DFT results

Task: estimate the r2SCAN result for a neutral vacancy on the Al sublattice (V_Al) (site 2 of 7) in Al7P6As (R3m) (56-atom host supercell).
Answer: average displacement of first-nearest-neighbor atoms away from the defect site 0.044 Å and greatest distance moved by any host atom 0.302 Å

Q: What does rVV10 give for neutral vanadium on the Nb site (site 1 of 2) in Nb2WVS8 (Pmm2) (24-atom host supercell)?
A: The average displacement of first-nearest-neighbor atoms away from the defect site is -0.064 Å and the greatest distance moved by any host atom is 0.066 Å.

Task: estimate the r2SCAN result for neutral Pt on the Ag site (Pt_Ag) in Pt2AgGa2 (P4/mbm) (30-atom host supercell).
Answer: average displacement of first-nearest-neighbor atoms away from the defect site -0.035 Å and greatest distance moved by any host atom 0.068 Å

Task: estimate the r2SCAN result for a neutral vacancy on the Pt sublattice (V_Pt) in MgPt2Al (I4/mmm) (32-atom host supercell).
Answer: average displacement of first-nearest-neighbor atoms away from the defect site -0.029 Å and greatest distance moved by any host atom 0.136 Å

Task: estimate the r2SCAN result for a neutral Zn vacancy (site 1 of 5) in Cd2HgZn5S8 (P1) (32-atom cell).
Answer: average displacement of first-nearest-neighbor atoms away from the defect site -0.005 Å and greatest distance moved by any host atom 0.119 Å

Task: estimate the r2SCAN result for neutral In on the Zn site (In_Zn) in Rh4NiZnIn2 (P4/mmm) (32-atom host supercell).
Answer: average displacement of first-nearest-neighbor atoms away from the defect site 0.035 Å and greatest distance moved by any host atom 0.035 Å

Task: estimate the r2SCAN result for a neutral Ga-on-P antisite (next to 4 In) in In3Ga2P2Sb3 (Cm) (30-atom cell).
Answer: average displacement of first-nearest-neighbor atoms away from the defect site 0.004 Å and greatest distance moved by any host atom 0.065 Å

Q: What does r2SCAN give for neutral Si on the Mo site (Si_Mo) (site 1 of 2) in Nb2Mo3Si10 (Fmmm) (45-atom host supercell)?
A: The average displacement of first-nearest-neighbor atoms away from the defect site is 0.073 Å and the greatest distance moved by any host atom is 0.247 Å.

Task: estimate the r2SCAN result for a neutral vacancy on the Si sublattice (V_Si) (9-fold site) in MgScPt4Si2 (Amm2) (24-atom host supercell).
Answer: average displacement of first-nearest-neighbor atoms away from the defect site -0.016 Å and greatest distance moved by any host atom 0.319 Å

Task: estimate the r2SCAN result for a neutral vacancy on the Se sublattice (V_Se) (site 1 of 2) in ScSe (P63/mmc) (32-atom host supercell).
Answer: average displacement of first-nearest-neighbor atoms away from the defect site -0.057 Å and greatest distance moved by any host atom 0.078 Å

Q: What does r2SCAN give for a neutral vacancy on the Co sublattice (V_Co) (next to 4 Ag, 6 Co and 2 Ni) in Co4Ni3Ag (P2/m) (32-atom host supercell)?
A: The average displacement of first-nearest-neighbor atoms away from the defect site is -0.006 Å and the greatest distance moved by any host atom is 0.164 Å.

Task: estimate the r2SCAN result for a neutral In-on-N antisite in Mg6In2N (Fm-3m) (72-atom cell).
Answer: average displacement of first-nearest-neighbor atoms away from the defect site 0.517 Å and greatest distance moved by any host atom 0.517 Å

Task: estimate the r2SCAN result for a neutral vacancy on the Al sublattice (V_Al) (site 2 of 3) in CuAl5 (P-6m2) (24-atom host supercell).
Answer: average displacement of first-nearest-neighbor atoms away from the defect site -0.019 Å and greatest distance moved by any host atom 0.040 Å

Q: What does r2SCAN give for neutral Ru on the Sc site (Ru_Sc) in ScRu2Ge2 (I4/mmm) (25-atom host supercell)?
A: The average displacement of first-nearest-neighbor atoms away from the defect site is 0.009 Å and the greatest distance moved by any host atom is 0.190 Å.

Q: What does r2SCAN give for neutral Cl on the Mn site (Cl_Mn) in Tl2MnCl2Br4 (I4/mmm) (36-atom host supercell)?
A: The average displacement of first-nearest-neighbor atoms away from the defect site is 0.197 Å and the greatest distance moved by any host atom is 0.284 Å.

Task: estimate the r2SCAN result for neutral Al on the Sb site (Al_Sb) in Al6As5Sb (Pmm2) (72-atom host supercell).
Answer: average displacement of first-nearest-neighbor atoms away from the defect site -0.054 Å and greatest distance moved by any host atom 0.265 Å